Calculated properties

crystal & case & functional & remark & vertical charge transition level above the Al0.25Ga0.75N VBM (charge +2 → +1) [eV] & lattice relaxation energy following the vertical +2 → +1 transition [eV] & vertical charge transition level above the Al0.25Ga0.75N VBM (charge +1 → +2) [eV] & lattice relaxation energy following the vertical +1 → +2 transition [eV] & ΔQ (+2/+1) [amu^½ Å] \\
\hline
Al vacancy near the interface of Si3N4 on polar Al0.25Ga0.75N surfaces & 5.8 Å deep in Al0.25Ga0.75N, measured from interface 1 (metal-polar (0001) face of Al0.25Ga0.75N against Si3N4), 4 N neighbours & DFT-HSE06 & one site in one model; a metastable level; the defect moves or rebonds away from this site; this method missed its lab check; includes rebonding & 2.16 & 1.14 & 0.39 & 0.64 & 5.4 \\
N_O near the Al2O3/Al0.25Ga0.75N(0001) interface & 1.7 Å into amorphous Al2O3 from interface 2 (N face, (000-1), of Al0.25Ga0.75N), site bonded to 3 Al & DFT-HSE06 & one site in one model; a metastable level; includes a wider rearrangement of the stack; not converged with the cell's size; this method missed its lab check; includes rebonding & 2.82 & 1.67 & -0.25 & 1.40 & 7.7 \\
Al vacancy near the interface of SiO2 on polar Al0.25Ga0.75N surfaces & 0.6 Å into the Al0.25Ga0.75N from interface 1, the metal face, (0001), of Al0.25Ga0.75N against SiO2, at a site bonded to 3 N + 1 O & DFT-HSE06 & one site in one model; a metastable level; includes a wider rearrangement of the stack; this method missed its lab check; includes rebonding & 2.85 & 1.17 & -0.22 & 1.90 & 13.6 \\